DFT results

Within DFT (r2SCAN), Cs4EuMg3F12 (R-3m) is found to have a magnetization M of 0.35 μB per atom. Within DFT (r2SCAN), the 193Ir Mössbauer resonance in V6IrGa (Amm2) is found to have an iridium isomer shift referenced to metallic iridium of 2.16 mm/s. Within r2SCAN+rVV10, Rb2PoAt6 (I4/m) is found to have a nearest-neighbour bond length d(Po–At) of 3.11 angstrom and a nearest-neighbour bond length d(Rb–At) of 3.86 angstrom. Tl2UO2S2 (C2/m) was studied in r2SCAN+rVV10 shifted to the HSE06 gap, where its calculated absorption threshold measured from the band-gap energy equals 0.34 eV, its photon energy hν at the 10 per micron onset of direct absorption equals 2.73 eV, its direct absorption coefficient at 589 nm equals 0.00 per μm and its theoretical maximum power conversion efficiency of a 0.5 μm thick solar cell from direct absorption equals 15.0 %. Within DFT (r2SCAN), TlGa2F9 (P321) is found to have a calculated electronic band gap of 3.90 eV. Within DFT (r2SCAN), Sc6Sn2Ge (P-62m) is found to have a real dielectric function ε_1(633 nm) of 4.5 and an Im(ε) at 633 nm of 18. Within r2SCAN+SOC, K3TlCe2Se6 (C2/m) is found to have a r2SCAN E_g w/ SOC of 0.48 eV. Y2NiSn6 (Cmmm) was studied in DFT (r2SCAN), where its elastic constant C11 equals 139 GPa, its elastic constant C12 equals 35.8 GPa, its elastic constant C13 equals 57.1 GPa, its elastic constant C22 equals 109 GPa, its elastic constant C23 equals 36.3 GPa and its elastic constant C33 equals 123 GPa. Within DFT (r2SCAN), hexagonal Ni2In (P63/mmc) is found to have a PDOS(E_F) of nickel 3d orbitals per eV per atom of Ni of 0.54, a PDOS(E_F) of indium 5s orbitals per eV per atom of In of 0.045 and a PDOS(E_F) of indium 5p orbitals per eV per atom of In of 0.23. Within DFT (r2SCAN), Y2Ni3RuGe4 (P-4m2) is found to have a nearest-neighbour bond length d(Ni–Ge) of 2.34 angstrom, a nearest-neighbour bond length d(Ru–Ge) of 2.43 angstrom and a nearest-neighbour bond length d(Y–Ni) of 3.08 angstrom. Within hybrid DFT (HSE06), LiLaS2 (P21/c) is found to have a calculated electronic band gap of 2.80 eV. Cs3NaIrO4 (C2/c) was studied in DFT (r2SCAN), where its nearest-neighbour bond length d(Ir–O) equals 1.92 angstrom, its nearest-neighbour bond length d(Na–O) equals 2.27 angstrom and its nearest-neighbour bond length d(Cs–O) equals 2.97 angstrom. Within r2SCAN+rVV10 shifted to the HSE06 gap, C6H16Br2GeP2 (C2/c) is found to have a photon energy hν at the 1 per micron onset of direct absorption of 4.33 eV, a calculated absorption threshold measured from the band-gap energy of 0.02 eV, a photon energy hν at the 10 per micron onset of direct absorption of 4.43 eV, a direct absorption coefficient at 589 nm of 0.00 per μm and a theoretical maximum power conversion efficiency of a 0.5 μm thick solar cell from direct absorption of 0.0 %. Within DFT (r2SCAN), MgHfPdPt (F-43m) is found to have a real dielectric function ε_1(633 nm) of -6.4 and an Im(ε) at 633 nm of 6.3. Ba6P2I3Br (C2/m) was studied in r2SCAN+rVV10, where its PDOS(E_F) of barium 5d orbitals per eV per atom of Ba equals 0.73, its PDOS(E_F) of phosphorus 3p orbitals per eV per atom of P equals 0.051, its PDOS(E_F) of iodine 5p orbitals per eV per atom of I equals 0.032 and its PDOS(E_F) of bromine 4p orbitals per eV per atom of Br equals 0.020. Within r2SCAN+rVV10, C16H6S6 (C2/c) is found to have a calculated minimum direct energy gap of 1.82 eV.